Simulation summary

compound  symmetry  functional  remark  calculated band gap [eV]  observed
Tm2In3  P4/m, tetragonal  r2SCAN meta-GGA  4f levels left out  0.00  -
Mg6GeO8  Fm-3m, cubic  HSE06 hybrid DFT  -  6.23  -
CaNiZn  P-62m, hexagonal  r2SCAN meta-GGA  -  0.00  -
AgZnGaSe3  Cm, monoclinic  HSE06 hybrid DFT  -  1.10  -
CdGa10O16  R3m, rhombohedral  HSE06 hybrid DFT  -  3.62  -
Na3Cu2FeO6  C2/m, monoclinic  r²SCAN+U  -  0.17  -
full-Heusler Ni2HfSn  -  r2SCAN meta-GGA  -  0.00  band gap = 0 eV (Heusler, a metal, no gap)
indium digermanate  Fd-3m, cubic  r²SCANh  -  3.03  In2Ge2O7 (C2/m): band gap = 4.43 eV
Mg5Pb2  Ibam, orthorhombic  r2SCAN meta-GGA  -  0.00  -
LiAsTeO6  P-31c, trigonal  HSE06 hybrid DFT  -  4.74  -
Na6CdI8  Fm-3m, cubic  HSE06 hybrid DFT  -  3.60  -
SrLaTa2O3N3  Cm  HSE06 hybrid DFT  -  2.25  -
CdAlAsSe  R3m, rhombohedral  DD-r²SCANH with spin-orbit coupling  -  2.23  -
PdSnF6  R-3, rhombohedral  HSE06 hybrid DFT  -  4.20  -
Mg2ZnS3  Cc, monoclinic  HSE06 hybrid DFT  -  4.12  -
CaNb3O6  Immm, orthorhombic  HSE06 hybrid DFT  -  0.50  -
V10In6C  P-31m, trigonal  r2SCAN meta-GGA  -  0.00  -
Ag2HgGeSe3S  Cm  r²SCANh  -  0.73  -
Ba5Sb2O2  Ima2, orthorhombic  r2SCAN meta-GGA  -  1.39  -
Rh5Pt2  C2/m  r2SCAN meta-GGA  -  0.00  -
Y2ZnAl3  Fmmm, orthorhombic  r2SCAN meta-GGA  -  0.00  -
VSO4  Cmcm  r²SCAN+U  -  3.25  -
AgZn2InS4  I-4, tetragonal  HSE06 hybrid DFT  -  2.14  Ag0.5In0.5ZnS2 (alloy): optical gap = 1.95 eV (solid solution of ZnS and AgInS2)
MgCrF6  R-3, rhombohedral  HSE06 hybrid DFT  -  3.12  -